Computed values

orthorhombic Tb3TiBi5 [Pbcm]
functional: r²SCAN+rVV10
E_f: -0.7 eV/atom

tetragonal LiAgNiF6 [P4_2nm]
functional: r²SCANh
largest atom-resolved magnetic moment: 1.63 μ_B
saturation magnetic polarisation J_s: 0.00 T
E(lowest non-FM order) − E(FM): -54 meV per magnetic atom

orthorhombic TlCo2SbO6 [Cmcm]
functional: r2SCAN meta-GGA
ρ: 6.09 g/cm^3
energy relative to the most stable decomposition products: 36 meV atom⁻¹
cohesive energy per atom: 4.44 eV/atom

K2TeI6 [P42/m]
functional: r²SCAN+rVV10
V/N: 46 Å^3/atom

CoSb2O6 [P42/mnm]
functional: GGA-PBE
E_f: -1.2 eV/atom

rhombohedral PbMg(TeO3)2 [R-3]
functional: HSE06 hybrid DFT
calculated E_g (direct): 3.16 eV

cubic MoF3 [Pm-3m]
functional: r²SCAN+U
largest atom-resolved magnetic moment: 1.74 μ_B
saturation magnetic polarisation J_s: 0.00 T
E(lowest non-FM order) − E(FM): -90.8 meV per magnetic atom
expt.: MoF3 (distorted ReO3 type, R-3c): ordered moment 3 μB (for Mo)

tetragonal CuMoF8 [P42_12]
functional: r²SCAN+U
net magnetic moment μ: 0.0 μ_B/atom

monoclinic Li10Hg2S7 [Cm]
functional: r2SCAN meta-GGA
ρ: 3.42 g/cm^3
energy relative to the most stable decomposition products: 19 meV atom⁻¹
cohesive energy per atom: 3.19 eV/atom

orthorhombic RbPdCrF6 [Imma]
functional: r²SCAN+U fit to orders, mean field
Curie temperature T_C in the mean-field approximation (energy-mapping method): 101 K

trigonal LuCuSe2 [P3m1]
functional: r²SCAN+D4
net magnetic moment μ: 0.0 μ_B/atom

tetragonal Tl2ZnNiF6 [P4/mmm]
functional: r²SCAN+U
E_f: -2.3 eV/atom